[r2SCAN+rVV10] layered hexagonal GaN (layers constrained to be planar) doped with 12.5% Ca on the cation sublattice and charge-compensated by 4.17% vacancies on the N sublattice, stress-free, one quasi-random Ga42Ca6N46 cell (remark: not checked against measurements): energy relative to the wurtzite phase = 339.4 meV per formula unit